Simulation summary

- CH3CH(CH3)NC(CH3)N adsorbed on Co/Si-terminated CoSi(100): RPBE//rev-vdW-DF2 (remark: the same calculation in rev-vdW-DF2 missed its lab check) formation energy (against CH4(g), NH3(g) and H2(g)) 5.91 eV
- Ti(N(CH3)2)2(C2H5)Cl adsorbed on Al-terminated Al3Ti(110): r2SCAN+rVV10//rev-vdW-DF2 (remark: the same calculation in rev-vdW-DF2 missed its lab check) formation energy (against Ti(s), CH4(g), NH3(g), HCl(g) and H2(g)) 1.11 eV
- cyclo[CH2CH2CH2CH2CH2CH] surface species on molybdenum (111): RPBE//rev-vdW-DF2 (remark: the same calculation in rev-vdW-DF2 missed its lab check) formation energy (against CH4(g) and H2(g)) 5.51 eV
- single Cl-for-O substitution in an amorphous oxide with cation composition In:Ga:Zn = 5:1:3, oxygen position formerly bound to zinc (2.10 Å) and indium (2.10, 2.12, 2.33 Å), electron chemical potential at the CBM, atomic references ½Cl2 and ½O2: HISS (remark: a learned potential made the glass; not checked against measurements; one site in one model) formation energy (charge +1) 1.79 eV
- an interstitial N2 molecule in amorphous In-Ga-Zn oxide (In:Ga:Zn = 2:1:3), at a site beside a void where it rests at charge 0 as an N2 molecule, with N bonded to no metal, and N bonded to Zn at 2.48 Å, Fermi level at the conduction band minimum, against N2 gas: HSE (remark: a learned potential made the glass; not checked against measurements; without dispersion; one site in one model) formation energy (charge 0) 1.61 eV
- Ir (Fm-3m), Ir vacancy, in a larger cell of 256 sites: GGA-PBEsol (remark: the same calculation in r2SCAN missed its lab check on diffusion in compounds, but not in pure metals) formation energy 1.88 eV
- Pt(CH3)3Cp adsorbed on Si-terminated PtSi(011) (axes b < a < c): r2SCAN+rVV10//rev-vdW-DF2 (remark: the same calculation in rev-vdW-DF2 missed its lab check) formation energy (against Pt(CH3)3Cp(g)) -1.06 eV, formation energy (against Pt(s), CH4(g) and H2(g)) 9.21 eV
- interstitial H in amorphous In-Zn oxide (In:Zn = 1:3), mean over 8 sites with 1 In + 2 Zn around the hydroxyl's O, Fermi level at the conduction band minimum, against ½H2: HSE (remark: a learned potential made the glass; not checked against measurements) formation energy (charge +1) -0.79 eV
- an O vacancy near the interface of orthorhombic Hf0.5Zr0.5O2(100) on amorphous SiO2, 5.8 Å into the amorphous SiO2 from interface 2, at a site bonded to 2 Si, Fermi level at the VBM of orthorhombic Hf0.5Zr0.5O2, against O2 molecules: HISS (remark: one site in one model; not checked against measurements) formation energy (charge +2) 1.68 eV, formation energy (charge +1) 3.51 eV, formation energy (charge 0) 4.97 eV
- CH2N adsorbate on NbSi2(10-12), Si-terminated: RPBE//rev-vdW-DF2 (remark: the same calculation in rev-vdW-DF2 missed its lab check; the surface itself rearranges) formation energy (against CH4(g), NH3(g) and H2(g)) 1.42 eV
- cyclo[C(CH2CH3)(O)CHCHCHCH] surface species on ruthenium (10-15): rev-vdW-DF2 (remark: this method missed its lab check) formation energy (against CH4(g), H2O(g) and H2(g)) 4.94 eV
- BOCH(CH2N(CH3)2)(CH3) adsorbed on the Cu(111) surface: RPBE//rev-vdW-DF2 (remark: the same calculation in rev-vdW-DF2 missed its lab check) formation energy (against BH3(g), H2O(g), CH4(g), NH3(g) and H2(g)) 5.11 eV
- diniobium nitride (Nb2N) (P-31m, trigonal), neutral missing Nb atom (v_Nb): optB86b-vdW on r2SCAN geometries (remark: not checked against measurements) formation energy (against bulk Nb) 3.10 eV
- F at an interstitial site in a-Ga2O3, fluoride site in the -1 state, F bound to 2 Ga (1.89, 2.07 Å), EF at the CB edge, ref. ½F2: HISS (remark: a learned potential made the glass; not checked against measurements; one site in one model) formation energy (charge -1) -4.29 eV
- adsorbed cyclo[CCCHCHCHCH] on the Si-terminated Mo3Si(110) surface: optB88-vdW//rev-vdW-DF2 (remark: the same calculation in rev-vdW-DF2 missed its lab check) formation energy (against CH4(g) and H2(g)) 6.50 eV
- Mo(HBr)(NH)Br3* on the Mo/N-terminated β-Mo2N(001) surface: rev-vdW-DF2 (remark: this method missed its lab check) formation energy (against Mo(s), HBr(g), NH3(g) and H2(g)) -6.18 eV
- O vacancy near the amorphous Al2O3/amorphous InGa3Zn2O8 interface, layer: amorphous Al2O3, distance from interface 2: 4.0 Å, bonded atoms: 3 Al, Fermi level: VBM of a-InGa3Zn2O8, reference: O2 molecules: HISS (remark: one site in one model; the defect moves or rebonds away from this site; a lower structure may be missing; not checked against measurements) formation energy (charge +2) -3.56 eV
- Ni(PF3) adsorbed on NiSi(111) exposing both Ni and Si atoms: RPBE//rev-vdW-DF2 (remark: the same calculation in rev-vdW-DF2 missed its lab check) formation energy (against Ni(s), HF(g), PH3(g) and H2(g)) -2.76 eV
- WF* on Si-terminated t-WSi2(112): rev-vdW-DF2 (remark: this method missed its lab check) formation energy (against W(s), HF(g) and H2(g)) -0.80 eV
- single N-for-O substitution in an amorphous oxide with cation composition In:Ga:Zn = 2:3:1, parent site O, CN = 3: Ga 1.87 Å, In 2.12 Å, In 2.14 Å, Fermi level: CBM, references: ½N2, ½O2: HISS (remark: a learned potential made the glass; not checked against measurements, and a related check on crystals missed; one site in one model) formation energy (charge +1) 5.95 eV, formation energy (charge -1) 3.69 eV
- F on O's site in amorphous InGaZnO4 of low density (5.53 g/cm³), at an O site originally bonded to Ga at 1.90 Å, Zn at 2.02 Å, In at 2.11 Å, Zn at 2.12 Å, Fermi level at the conduction band minimum, against ½F2 and ½O2: HSE06 (relaxed in HSE06) (remark: a learned potential made the glass; not checked against measurements; one site in one model) formation energy (charge +1) -0.76 eV
- RhCl2 adsorbed on Rh(111) with an O precoverage of 9.9 nm⁻², slab area 1.01 × 10⁻¹⁴ cm² per cell: optB88-vdW//rev-vdW-DF2 (remark: the same calculation in rev-vdW-DF2 missed its lab check on clean surfaces; the layer rearranges into a higher form than its reference, and a lower one may exist; the search may have missed a lower arrangement of the layer) formation energy (against Rh(s), HCl(g) and H2(g)) 0.36 eV, change in adsorption energy from the clean surface (positive if weaker) 1.73 eV
- Ta(NH)F3 adsorbate on an ε-TaN(10-11) slab with N termination: RPBE//rev-vdW-DF2 (remark: the same calculation in rev-vdW-DF2 missed its lab check) formation energy (against Ta(s), HF(g), NH3(g) and H2(g)) -6.20 eV
- CH2CHCH2 adsorbed on the Si-terminated CoSi2(111) surface precovered with 16.1 Si atoms/nm², slab area 1.12 × 10⁻¹⁴ cm² per cell: RPBE//rev-vdW-DF2 (remark: the same calculation in rev-vdW-DF2 missed its lab check on clean surfaces) formation energy (against CH4(g) and H2(g)) 3.00 eV, change in adsorption energy from the clean surface (positive if weaker) -0.50 eV